First-principles data

Calculations on Ru diffusing interstitially in 4H-carborundum (path: the lowest for long-range travel within one plane, charge +2) with DFT-HSE06 (remark: not checked against measurements) yield an E_m of 3.55 eV.
Calculations on a Si interstitial in calcium disilicide (CaSi2) (R-3m) with RPBE (remark: the same calculation in r2SCAN missed its lab check on diffusion in compounds) yield a basal-plane migration energy of 0.13 eV and a Q⊥c (formation plus migration), stoichiometric crystal at 300 °C of 2.16 eV.